PBEsol predicts that IrCoCu2Al6 in #156 has a cell volume per atom of 14.5 Å^3/atom.